Simulation summary

## amorphous InGaZnO4 (cooled at 3 K/ps), O atom (bonded to 2 In and 1 Ga; to 1 In and 1 Ga without the defect; 3.52 Å from the defect) at an O vacancy (charge +2; the missing O was bonded to 2 In, 1 Ga and 1 Zn; nearest metals In at 2.3 Å, Zn at 2.4 Å, In at 2.4 Å, Ga at 2.7 Å and Zn at 3.2 Å)
HSE06 on r2SCAN geometries results
remark: such values missed their lab check; a learned potential made the glass
¹⁷O QCC (C_Q): 5.98 MHz